Simulation summary

Calculations on Rb2TeAt6 in I4/m with MS1 yield an average electron effective mass of 0.37 mₑ.
Calculations on ZnCaO₂ (001) in Pnma (5.3 Å thick) with DFT-r2SCAN yield a surface energy σ of 1.0 J/m2.